[RPBE on r²SCAN geometries] dititanium nitride (P4₂/mnm), tin diffusion by exchange with a vacancy, on the Ti sublattice, in a pair with one Ti vacancy (remark: not checked against measurements; the host rearranges differently round the pair and the lone vacancy): impurity–vacancy binding energy (positive if attractive) = 1.53 eV
[r²SCAN] TiAl3 (I4/mmm), Zn migration by the vacancy mechanism, on Al's site, paired with a vacancy of Al (remark: not checked against measurements; the host rearranges differently round the pair and the lone vacancy): impurity–vacancy binding energy (positive if attractive) = 0.16 eV
[r²SCAN] zirconium monocarbide (Fm3̄m), ruthenium diffusion by exchange with a vacancy, on the Zr sublattice, in a pair with one Zr vacancy (remark: not checked against measurements; a lower resting form isn't counted): impurity–vacancy binding energy (positive if attractive) = 1.16 eV
[RPBE on r²SCAN geometries] scandium trialuminide (Pm3̄m), niobium diffusion by exchange with a vacancy, on the Al sublattice, in a pair with one Al vacancy (remark: not checked against measurements): impurity–vacancy binding energy (positive if attractive) = 0.08 eV
[optB86b-vdW on r²SCAN geometries] pentatitanium trisilicide (P6₃/mcm), lithium diffusion by exchange with a vacancy, on the Ti sublattice, in a pair with one Ti vacancy (remark: not checked against measurements): impurity–vacancy binding energy (positive if attractive) = 0.08 eV
[PBEsol on r²SCAN geometries] ditantalum nitride (P3̄1m), aluminum diffusion by exchange with a vacancy, on the Ta sublattice, in a pair with one Ta vacancy (remark: not checked against measurements): impurity–vacancy binding energy (positive if attractive) = 0.10 eV
[PBEsol on r²SCAN geometries] niobium mononitride (P6̄m2), tungsten diffusion by exchange with a vacancy, on the Nb sublattice, in a pair with one Nb vacancy (remark: not checked against measurements): impurity–vacancy binding energy (positive if attractive) = 0.12 eV
[optB86b-vdW on r²SCAN geometries] nickel monoaluminide (Pm3̄m), ruthenium diffusion by exchange with a vacancy, on the Ni sublattice, in a pair with one Ni vacancy (remark: not checked against measurements): impurity–vacancy binding energy (positive if attractive) = 0.04 eV